Q: What does r²SCAN give for an In atom (bonded to 5 O; 2.54 Å from the defect) at interstitial H (charge -1; as a hydroxyl; nearest metals Ga at 2.4 Å, In at 2.5 Å, In at 2.7 Å, In at 2.7 Å and In at 2.8 Å) in amorphous In-Ga-O with In:Ga = 2:1 (remark: such values missed their lab check, which had only other elements; a learned potential made the glass; metals trap two of the electrons, and in HSE06 such forms are almost never as stable as charge +1)?
A: The QCC C_Q for In-115 is -147 MHz and the EFG asymmetry parameter η is 0.63.

Q: What does optB86b-vdW on r2SCAN geometries give for the Ag_i defect in TiTaN2 (No. 141) (ordered alloy) (remark: not checked against measurements; it pushes an atom of N off its site)?
A: The E_sol(Ag) vs. bulk Ag is 11.12 eV.

Task: estimate the HSE06 result for Y on Ge's site in rutile GeO2 (P42/mnm) (charge +1, spin 1, about C2v symmetry, nucleus: O with 3 Ge at 1.88 to 1.92 Å, 2.59 Å from the atom with the most spin, mean of 4 alike).
Answer: principal component of A(¹⁷O) with the smallest absolute value 0.10 MHz, principal component of A(¹⁷O) with the second-largest magnitude 0.42 MHz, ¹⁷O principal hyperfine coupling constant (largest in magnitude) -10.9 MHz and core-polarization contribution to the ¹⁷O isotropic hyperfine coupling constant 2.95 MHz

Task: estimate the r2SCAN+rVV10//rev-vdW-DF2 result for Al(N(CH3)2)3(ads) → Al(N(CH3)2)2(ads) + N(CH3)2(ads) on NiAl(110) (Al/Ni termination) precovered with 8.5 CO per nm² (cell cross-section 1.64 nm^2) (remark: the same calculation in rev-vdW-DF2 missed its lab check on clean surfaces' barriers; the surface itself rearranges; any barrier to entering the layer is left out).
Answer: apparent activation energy relative to the gas-phase reactant 0.35 eV

Q: What does harmonic transition-state theory on rev-vdW-DF2 give for the reaction N2H4* → NH2NH* + H* on Ru(0001) precovered with 11.8 F per nm² (1.02 nm² cell) (remark: this method missed its lab check on clean surfaces' barriers; the barrier may be too high, as the path starts above the reactants' lowest state; any barrier to entering the layer is left out)?
A: The log10 of the probability of reaction per impinging gas molecule at 300 °C, provided the layer does not block it is 0.0.

Q: What does binary-encounter-Bethe (BEB) theory on G0W0 levels//ωB97X-D3(BJ) give for gaseous AlCl(NMe2)2 (name: chlorobis(dimethylamido)aluminium) (remark: not checked against measurements)?
A: The total cross section for ionization by electron impact at 70 eV is 23.3 Å², the total cross section for ionization by electron impact at 100 eV is 22.5 Å², the total cross section for ionization by electron impact at 200 eV is 17.6 Å², the total cross section for ionization by electron impact at 500 eV is 10.2 Å² and the total cross section for ionization by electron impact at 1000 eV is 6.14 Å².

Q: What does rev-vdW-DF2 give for migration of the B atom deeper into Mo at its (100) surface (boron at 1.3 atoms per nm², moving from its lowest energy minimum at depths up to 2.15 Å to its lowest at depths of 2.15 to 4.3 Å) (remark: not checked against measurements; a host atom moved far off its site; metastable, as a structure with a displaced host atom lies lower; not the effective barrier, as the route passes a lower minimum that would trap the atom)?
A: The saddle-point energy relative to the initial site, ZPE not included is 2.34 eV.

Q: What does RPBE//rev-vdW-DF2 give for the reaction W((CH3)3CN)2(N(CH3)2)2(g) + CH3CH(CH3)OH(g) → W(s) + 2 CH3C(CH3)NH(g) + CH3C(CH3)O(g) + 2 CH3NCH2(g) + 2 CH4(g) (remark: this method missed its lab check, putting depositions too far uphill)?
A: The electronic reaction energy ΔEr is 1.58 eV, the Gibbs free energy of reaction at 200 °C and 1 bar partial pressure of each gas is -2.75 eV, the Gibbs free energy of reaction at 300 °C and 1 bar partial pressure of each gas is -3.55 eV and the Gibbs free energy of reaction at 400 °C and 1 bar partial pressure of each gas is -4.35 eV.

Task: estimate the r2SCAN on HSE06 geometries result for the Tc_Al defect in alpha-aluminium oxide (charge -1, spin 1/2, about C3 symmetry, nucleus: Al with 6 O at 1.87 to 1.98 Å, 2.65 Å from the atom with the most spin).
Answer: aluminum-27 nuclear quadrupole coupling eQV_zz/h 2.29 MHz and net spin within the atom's Voronoi cell 0.006 electrons

Task: estimate the HSE06 on r2SCAN geometries result for an O atom (bonded to 2 Ga and 1 Zn; 2.82 Å from the defect) at an O vacancy holding one H (charge +1; as H on metal; the missing O was bonded to 2 Ga and 2 Zn; nearest metals Zn at 1.9 Å, Ga at 1.9 Å, Zn at 2.4 Å, Ga at 2.4 Å and Zn at 3.4 Å) in amorphous Ga-Zn-O with Ga:Zn = 2:1 (remark: such values missed their lab check; a learned potential made the glass).
Answer: ¹⁷O QCC (C_Q) 5.40 MHz

Task: estimate the r2SCAN on r2SCAN+rVV10 geometries result for a surface O atom (bonded to Ir, and to Ti of the adsorbate; 0.8 Å above the adsorbate-free surface's top heavy atom) beside intact adsorbed TiBr4 on Ir(111)-(2×2) with 0.25 ML of O in fcc sites (surface coverage 0.98 nm⁻²) (remark: at best metastable, as a reacted form is lower; a bond of the surface opens).
Answer: Bader charge on O in the ground state -0.90 e and atoms-in-molecules (AIM) charge on O with the core vacancy present and its charge counted -0.64 e

Q: What does r2SCAN+rVV10 give for the band of the antisymmetric stretch of H bonded to B and Si (mixed with the symmetric stretch of H bonded to B and Si; one mode per cell) at the reacting site after the step B2H6(g) → BH3* + BH3(g) (at the two atoms of one dimer (bare Si and bare Si)) on otherwise hydrogen-passivated Si0.25Ge0.75(001)-2×1 surface (supercell cross-section 2.5 nm²) (remark: the product may have lower forms)?
A: The ω_harm is 1267 cm⁻¹ and the ω_harm (D in place of H) is 899 cm⁻¹.

Q: What does binary-encounter-Bethe (BEB) theory on G0W0 levels//ωB97X-D3(BJ) give for gaseous Si(CH2Ph)F3 (name: (benzyl)trifluorosilane) (remark: not checked against measurements)?
A: The total cross section for ionization by electron impact at 70 eV is 21.3 Å², the total cross section for ionization by electron impact at 100 eV is 21.2 Å², the total cross section for ionization by electron impact at 200 eV is 17.6 Å², the total cross section for ionization by electron impact at 500 eV is 10.7 Å² and the total cross section for ionization by electron impact at 1000 eV is 6.57 Å².

Q: What does HSE06 ΔSCF on r2SCAN geometries give for a Zn atom (neighbours O at 1.93, 1.93, 2.07 and 2.09 Å; nearest metal Zn at 2.71 Å; 3.06 Å from the defect) at interstitial H (charge +1; as a hydroxyl; nearest metals Zn at 2.5 Å, Ga at 2.7 Å, In at 2.8 Å, Zn at 3.0 Å and Zn at 3.1 Å) in amorphous InGaZnO_x (In/Ga/Zn molar ratio 1/3/6) (remark: not checked against measurements; a learned potential made the glass; without the cell's charged background, about 0.2 eV higher per unit of positive charge)?
A: The Zn 2p core-level binding energy shift relative to the Zn average in the defect-free film is 0.63 eV.

Task: estimate the r²SCAN result for interstitial H close to the interface of HfO2 on the In-terminated (001) surface of InAs (1.8 Å into the InAs from interface 1, the upper cation-terminated (001) face of InAs against HfO2, bonded to 1 O at charge +1, bonded to 1 In at charge -1) (remark: one site in one model; its depth differs with its charge; the same calculation in HSE06 missed its lab check).
Answer: effective electron correlation energy, U_eff, of the defect in charge state 0 -2.17 eV

Task: estimate the r2SCAN on HSE06 geometries result for B on Si's site next to Mg on Si's site in 4H-SiC (P63mc) (4H polytype, charge 0, spin 3/2, on the quasi-cubic site of Si and the quasi-cubic site of Si, about C1 symmetry, nucleus: C with 3 Si at 1.85 to 1.87 Å and 1 Mg at 2.12 Å, 3.52 Å from the atom with the most spin, mean of 2 alike) (remark: the ground state is unsure).
Answer: net spin within the atom's Voronoi cell 0.407 electrons

Q: What does RPBE//rev-vdW-DF2 give for the Ni(CH2CHCH2)2* → Ni(CH2CHCH2)* + CH2CHCH2* step on the Ni-terminated (100) facet of δ-Ni2Si, indexed with b < a < c (remark: this method puts whole depositions too far uphill)?
A: The reaction energy with each species adsorbed separately is -0.48 eV.

Task: estimate the HSE06 result for Mg:ZrO2, monoclinic P21/c, with Mg on 3.12% of cation sites, compensating V_O on 1.56% and uncompensated V_O on 1.56% of O sites (fully relaxed Zr31MgO62 supercell, one special quasi-random structure) (remark: not checked against measurements).
Answer: smallest of the three pseudocubic lattice parameters 5.152 angstrom, median of the three pseudocubic lattice parameters 5.185 angstrom and longest pseudocubic lattice constant 5.318 angstrom

Task: estimate the DD-PBE0 on HSE06 geometries result for the Mg_Hf–N_O complex in monoclinic hafnium dioxide (charge 0, spin 1/2, on the O site with 3 Hf at a mean 2.08 Å, about C1 symmetry, nucleus: Hf with 6 O at 2.04 to 2.27 Å and 1 N at 2.24 Å, 2.24 Å from the atom with the most spin) (remark: the isotropic part lacks core polarization).
Answer: A_iso(¹⁷⁷Hf) -22.4 MHz and ¹⁷⁷Hf dipolar HFC A_dip (A∥ = A_iso + 2A_dip) -0.82 MHz

Task: estimate the B3LYP-D4/C-PCM result for the aqueous cleavage of the Ti-O bond of Ti(OSiH3)2(OH)-OSiH3 (a cluster model of a silicate of Ti) by HF (3 further explicit waters, etchant at 1 mol/L, a path on which the metal first binds the new group) (remark: this method missed its lab check; the metal has fewer neighbors than in many solids, so may react far more easily than its film; the metal may hold too few waters; ωB97M-V's barriers on metals are below measured ones; forms with a further bridge, which can be much lower, were left out).
Answer: Gibbs energy change at 25 °C on going from the structure at the foot of the ωB97M-V barrier to the one at its top 37.7 kJ/mol

Task: estimate the PBEsol result for adsorbed atomic F on the (110) surface of RuAl (Pm-3m) (unreconstructed, with the step along [1-11], on the vicinal (5 4 -1) surface with terraces 10.9 Å wide, one F per 10.3 Å of step, with F in the terrace's middle, bonded to 1 Al of the terrace and 1 Ru of the terrace) (remark: converged only to about 0.04 eV).
Answer: change in the work function from the clean surface's, the lower of its 2 distinct values 0.12 eV and work function shift with respect to the clean surface, the higher of 2 distinct values 0.15 eV

Q: What does r2SCAN+rVV10 give for the reaction Ga-O-H* + LaCp3 → Ga-O-La(C5H5)2* + CpH (next cycle's ligand exchange; following O-H* + GaMe3 → O-GaMe2* + CH4 and then O-GaMe2* + H2O → O-GaMe(OH)* + CH4 and then O-GaMe(OH)* + H2O → O-Ga(OH)2* + CH4; the grafted Ga is bonded to one O and one OH of the surface) on α-cristobalite SiO2(101) surface with 4.9 single silanol groups/nm² (slab area 1.63 nm² per cell) (remark: the reference surface relaxed to a lower form; the starting fragment isn't quite the equation's)?
A: The ZPVE correction to ΔE‡ referenced to the adsorbed reactants is -0.15 eV, the ΔZPE (separated reactants → transition state) is -0.14 eV, the change in zero-point energy upon adsorption, before any reaction is 0.01 eV and the ZPE correction to the reaction energy from separated reactants to separated products is -0.06 eV.

Q: What does HSE06 give for oxygen interstitial near the heterointerface of an amorphous Al2O3 film on amorphous InGa3Zn2O8 (1.9 Å into the amorphous InGa3Zn2O8 from interface 1, bonded to 2 Ga + 1 Zn at charge +1, bonded to 1 Ga + 1 In + 1 Zn at charge -2) (remark: one site in one model; includes a wider rearrangement of the stack; the defect moves or rebonds away from this site; not converged with the cell's size; this method missed its lab check)?
A: The 0/-2 trap level above the valence band edge of amorphous InGa3Zn2O8 is 1.79 eV, the (0/-2) charge transition level below the CBM of amorphous InGa3Zn2O8 is 1.07 eV, the 0/-2 trap level above the valence band edge of amorphous Al2O3 is 1.54 eV and the (0/-2) charge transition level below the CBM of amorphous Al2O3 is 3.90 eV.

Task: estimate the r2SCAN-D4//ωB97X-D3(BJ) result for the gas-phase dissociative ionization e⁻ + Zr(NMe2)3(O2CH) → Zr(NMe2)2(O2CH) + NMe2⁺ (rearranged) + 2 e⁻ (remark: not checked against measurements).
Answer: reaction threshold energy from thermochemistry at 0 K 9.56 eV

Q: What does HSE06 give for a near-interface O vacancy with added NH, for a-SiO2 on a-InGaZnO4 (0.3 Å into the a-SiO2 from interface 1) (remark: one site in one model; a metastable level; the passivant doesn't stay bonded at the defect; this method missed its lab check)?
A: The +1/0 trap level above the valence band edge of amorphous InGaZnO4 is 1.73 eV.

Task: estimate the r²SCAN result for a Ga atom (bonded to 4 O; 3.71 Å from the defect) at an O vacancy holding one H (charge +1; as H on metal; the missing O was bonded to 1 In, 2 Ga and 1 Zn; nearest metals Ga at 1.8 Å, In at 2.3 Å, Ga at 2.8 Å, Zn at 2.9 Å and Zn at 3.2 Å) in amorphous In-Ga-Zn oxide (In:Ga:Zn = 1:4:1) (remark: such values missed their lab check; a learned potential made the glass).
Answer: ⁷¹Ga quadrupole coupling constant (C_Q) 33.0 MHz and EFG asymmetry parameter η 0.23

Q: What does r²SCAN give for an O atom (bonded to 3 In; to 4 In without the defect; 2.64 Å from the defect) at an O vacancy (charge +2; the missing O was bonded to 4 In; nearest metals In at 2.3 Å, In at 2.5 Å, In at 2.5 Å, In at 3.1 Å and In at 3.6 Å) in amorphous InGaZnO_x (In/Ga/Zn molar ratio 10/1/1) (remark: not checked against measurements; a learned potential made the glass; without the cell's charged background, about 0.2 eV higher per unit of positive charge; with the core hole its sign may differ)?
A: The initial-state O 1s core-level binding energy shift relative to the O average in the defect-free film is 0.24 eV and the initial-state chemical shift of the O 1s XPS binding energy from the same atom's defect-free value is 0.27 eV.

Task: estimate the HSE06 result for Cd on Ga's site next to interstitial H in zinc-blende GaP (F-43m) (charge -1, spin 1/2, about C3v symmetry, nucleus: Ga with 4 P at 2.34 to 2.36 Å, 4.89 Å from the atom with the most spin, mean of 3 alike) (remark: this charge is never the stable one; the isotropic part lacks core polarization).
Answer: Fermi contact term for ⁶⁹Ga 32.9 MHz and anisotropic part (A∥ − a_iso)/2 of the ⁶⁹Ga hyperfine interaction 1.02 MHz

Q: What does rev-vdW-DF2 give for the band of the rock of NH2 bonded to Si (the lower in wavenumber of 2 such; one mode per cell) at the reacting site after the step N-H* + Hf(NMe2)4 → N-Hf(NMe2)3* + HNMe2 on β-Si3N4(10-10) with 4.5 NH2/nm² and 4.5 NH/nm² (supercell cross-section 1.3 nm²) (remark: such values missed their lab check in r2SCAN+rVV10; the product may have lower forms)?
A: The ω_harm is 830 cm⁻¹.

Q: What does RPBE//r2SCAN+rVV10 give for the etch step (*N)(*O)2SiF + H2O(g) → (*N)(*O)SiF(OH) + *OH (H2O breaking the Si-O back bond) on amorphous Si2N2O surface with 1.7 NH2/nm², 3.4 OH/nm² and 3.4 NH/nm² (Si centre, starting bond lengths Si–F 1.59 Å, Si–O 1.62 Å, Si–O 1.62 Å, Si–N 1.70 Å, 1.62 Å bond cleaved, surface area per cell 1.18 nm²) (remark: not checked against measurements; its edge-sharing tetrahedra may be unusually reactive; one patch of a glass that a learned potential made; one site of one small amorphous model; the surface is metastable, as it has a lower form)?
A: The energy change on forming the product from the separated reactants is 0.30 eV.

Q: What does LAK ΔSCF on r2SCAN geometries give for a metal with a share of the trapped electrons at an O vacancy holding one H (charge -1; with two electrons trapped on metals) in amorphous InGaZnO_x (In/Ga/Zn molar ratio 2/1/2) (remark: not checked against measurements; a learned potential made the glass; without the cell's charged background, about 0.2 eV higher per unit of positive charge; most sites may ionize in a larger cell; some sites aren't minima in HSE06; some sites include a lasting rearrangement of the glass; most sites are probably less stable than at charge +1)?
A: The avg. ΔBE(Ga 2p) (8 Ga sites, vs. mean Ga BE of the defect-free film) is -0.52 eV, the minimum Ga 2p core-level shift (CLS) across 8 Ga sites, referenced to the mean Ga binding energy in the defect-free film is -0.76 eV, the Ga 2p chemical shift with respect to the average Ga 2p binding energy in the defect-free film, highest of 8 sites where that atom is gallium is -0.35 eV, the avg. ΔBE(In 3d) (28 In sites, vs. mean In BE of the defect-free film) is -0.33 eV, the minimum In 3d core-level shift (CLS) across 28 In sites, referenced to the mean In binding energy in the defect-free film is -0.84 eV and the In 3d chemical shift with respect to the average In 3d binding energy in the defect-free film, highest of 28 sites where that atom is indium is 0.04 eV.

Task: estimate the PBEsol ΔSCF on r2SCAN+rVV10 geometries result for a surface Zr atom (bonded to 6 O, and to N of the adsorbate; 1.5 Å below the adsorbate-free surface's top heavy atom; one of 2 alike) beside intact adsorbed ZrCp(NMe2)3 on hydroxylated monoclinic ZrO2(-111), with 4.5 bridging OH per nm² (coverage 0.75 per nm²) (remark: its lab check passed, but had no case like this; partly dissociated, with a bond stretched by over 18%; a bond of the surface opens; less sure for a transition metal in a compound).
Answer: Zr 3d5/2 BE shift from the substrate signal -0.05 eV